Compound & Space group & Case & Functional & Remark & Result \\
\hline
W adatom on the bcc W(310) surface & - & larger 156-site slab cell, bulk-terminated surface & GGA-PBEsol & the same calculation in r2SCAN missed its lab check & migration barrier along [001] 2.10 eV; barrier height for migration crosswise to [001] 2.93 eV \\
Al2 Cu1 & No. 140 & vacancy-assisted Ni migration, on the Al sublattice, in a pair with one Al vacancy & PBEsol on r2SCAN geometries & not checked against measurements; activation energies built on it missed their lab check & migration barrier within the (001) plane 0.92 eV; upper-bound activation energy for migration in three dimensions 0.92 eV; highest saddle-point energy for solute jumps, relative to the most stable solute–vacancy pair 0.92 eV \\